Simulation summary

When an O<sub>i</sub>-N<sub>Si</sub> pair in diamond cubic silicon (Fd-3m) (charge 0, spin 1/2, about C1 symmetry, nucleus: Si with 4 Si at 2.35 to 2.36 Å, 3.74 Å from the atom with the most spin) is calculated with DD-PBE0 on HSE06 geometries (remark: the isotropic part lacks core polarization), the isotropic part of the ²⁹Si hyperfine tensor is -31.7 MHz and the anisotropic ²⁹Si hyperfine constant b (A∥ = a + 2b) is -4.05 MHz. We ran DD-PBE0 on HSE06 geometries on Hf<sub>Si</sub> in β-silicon nitride (charge -1, spin 1/2, about Cs symmetry, nucleus: Si with 4 N at 1.65 to 1.75 Å, 3.06 Å from the atom with the most spin, mean of 2 alike) (remark: the isotropic part lacks core polarization) and found that its isotropic part of the ²⁹Si hyperfine tensor is -63.8 MHz and its anisotropic ²⁹Si hyperfine constant b (A∥ = a + 2b) is -3.12 MHz. We ran PBEsol on HSE06 geometries on a N<sub>i</sub>-N<sub>C</sub> pair in 4H-silicon carbide (P6<sub>3</sub>mc) (4H polytype, charge +1, spin 1/2, on the quasi-cubic site of C, about Cs symmetry, nucleus: Si with 2 N at 1.67 to 1.85 Å and 2 C at 1.86 Å, 2.45 Å from the atom with the most spin) (remark: the isotropic part lacks core polarization) and found that its isotropic part of the ²⁹Si hyperfine tensor is -108 MHz and its anisotropic ²⁹Si hyperfine constant b (A∥ = a + 2b) is -3.11 MHz.